PBEsol run on CaBiO2I [I4mm], on the lattice of PbBiO2I finished: optical transition energy (median) = 5.577 eV
r2SCAN run on SrHgF4 [P4/mmm] finished: optical transition energy (median) = 12.06 eV